## the Σ21 (4-21)[11-2] symmetric tilt grain boundary in bcc W
r2SCAN results
minimum W-W distance: 2.47 angstrom